Task: estimate the HSE result for the (100) surface of BaLaCuS3 in Pnma (ending in Ba over S, LaS, Cu and S, from the bulk band edges).
Answer: electron affinity 0.69 eV

Task: estimate the HSE result for the (110) face of Ag3FeF8 (silver iron fluoride) in P1, no. 1 (outermost layer Ag, subsurface F, from the bulk band edges).
Answer: electron affinity 6.86 eV

Task: estimate the r²SCAN result for a (010)-oriented barium zirconate surface in Imma, no. 74 (outermost layer ZrO2, subsurface BaO, from the bulk band edges).
Answer: electron affinity 1.96 eV

Q: What does HSE give for the (10-11) surface of Sr5As3H in P63/mcm (ending in half a plane of Sr2H over As, from the bulk band edges)?
A: The electron affinity is 1.71 eV.

Task: estimate the HSE result for the (100) surface of LaTa3O9 in Pnma (ending in Ta2O3 over O, from the bulk band edges).
Answer: electron affinity 2.39 eV

Task: estimate the r²SCAN result for a (11-1)-oriented Mg3PtO2(BO3)2 surface in C2/m, no. 12 (outermost layer O, subsurface 2 O, from the bulk band edges).
Answer: electron affinity 3.99 eV

Q: What does r2SCAN+rVV10 give for a (100)-oriented copper aluminum diselenide surface in P4_2/m, no. 84 (outermost layer a half layer of Cu, subsurface Se, from the bulk band edges)?
A: The electron affinity is 3.28 eV.

Q: What does HSE give for the (001) face of Nb2Ir2InSb (niobium iridium indium antimonide) in I-42d, no. 122 (outermost layer a half layer of Ir, subsurface Nb2InSb, from the bulk band edges)?
A: The electron affinity is 3.70 eV.

Task: estimate the r2SCAN+U result for a (100)-oriented NiSn(SO4)2 surface in C2/m, no. 12 (outermost layer a half layer of O, subsurface O, from the bulk band edges).
Answer: electron affinity 4.08 eV

Q: What does HSE give for the (010) face of Ba3Ti2O7 (barium titanium oxide) in Fmm2, no. 42 (outermost layer BaO, subsurface TiO2, from the bulk band edges)?
A: The electron affinity is 0.14 eV.

Q: What does r²SCAN give for a (10-12)-oriented B8 barium oxide surface (outermost layer Ba, subsurface 2 O, from the bulk band edges)?
A: The electron affinity is 0.40 eV.
As measured, BaO (Fm-3m) has an electron affinity of 0.6 eV (approximate, oxide cathode, photoemission and absorption thresholds).

Q: What does HSE give for a (111)-oriented TlHgAsS3 surface in Cmce, no. 64 (outermost layer S, subsurface TlS, from the bulk band edges)?
A: The electron affinity is 3.70 eV.

Q: What does HSE give for the (10-10) surface of K6Na3AlSb4 in P63/mmc (ending in 2 Sb over 2 K, from the bulk band edges)?
A: The electron affinity is 2.54 eV.

Task: estimate the r2SCAN+rVV10 result for a (110)-oriented Cu2Al2Te3S surface in C2, no. 5 (outermost layer Te, subsurface Al, from the bulk band edges).
Answer: electron affinity 3.91 eV

Q: What does HSE give for a (10-14)-oriented NZP-type BaZr4(PO4)6 surface (outermost layer O, subsurface Zr2O2, from the bulk band edges)?
A: The electron affinity is 1.99 eV.

Q: What does HSE give for a (101)-oriented Ga4Sb3As surface in I-42m, no. 121 (outermost layer a half layer of Sb, subsurface Ga, from the bulk band edges)?
A: The electron affinity is 3.94 eV.